- adsorbed H<sub>2</sub>O on a dried amorphous SiO<sub>2</sub> surface having strained, exposed Si atoms and 1.4 free OH groups per nm², undissociated, 0.69 molecules/nm²: r²SCAN+rVV10 (remark: this method missed its lab check; one small patch, and a learned potential made the glass; the surface is metastable, as it has a lower form; at best metastable, as a reacted form is lower in r2SCAN+rVV10) adsorbate binding energy E<sub>b</sub> (more negative = stronger binding) -1.13 eV
- SiH3(NMe2) adsorbed on fluorinated monoclinic HfO2(001), with 7.6 bridging F per nm², undissociated, 0.95 molecules/nm²: rev-vdW-DF2//r²SCAN+rVV10 (remark: not checked against measurements; one of several forms of this termination; the surface is metastable, as it has a lower form; at best metastable, as a reacted form is lower in r2SCAN+rVV10) adsorbate binding energy E<sub>b</sub> (more negative = stronger binding) -1.11 eV
- Al(CH<sub>3</sub>)ClI on Al-terminated gamma-TiAl(110): rev-vdW-DF2 (remark: this method missed its lab check; some starts fell apart, so it may be short-lived) adsorption energy ΔE<sub>ads</sub> (exothermic negative) -1.82 eV, reaction energy of formation from solid aluminum and the gases CH<sub>4</sub>, HCl, HI and H<sub>2</sub> -3.23 eV
- CH<sub>3</sub>CHCO on Co(0001): r²SCAN+rVV10//rev-vdW-DF2 (remark: the same calculation in rev-vdW-DF2 missed its lab check) adsorption energy ΔE<sub>ads</sub> (exothermic negative) -1.66 eV, formation energy relative to CH<sub>4</sub>(g), H<sub>2</sub>O(g) and H<sub>2</sub>(g) 3.39 eV